Simulation summary

Calculations on a substitutional F impurity at the O site complexed with a substitutional B impurity at the Si site in alpha-quartz silicon dioxide (space group P3_221) (charge 0, C1 symmetry, local vibrational mode: the highest of 5, mainly a stretch of O-B) with RPBE at r2SCAN's lattice (remark: its lab check passed, but had no case like this) yield a harmonic frequency ω of 1313 cm-1.
With r2SCAN, we obtain for the H interstitial complexed with a substitutional In atom in silicon (Si) (charge 0, C1 but nearly Cs symmetry, local vibrational mode: the 2nd highest of 2) (remark: less sure, as it changed much in a smaller cell) a harmonic frequency ω of 673 cm-1 and a harmonic LVM frequency ω with one ³⁰Si instead of ²⁸Si at a distance of 1.49 Å from the defect H atom of 670 cm-1.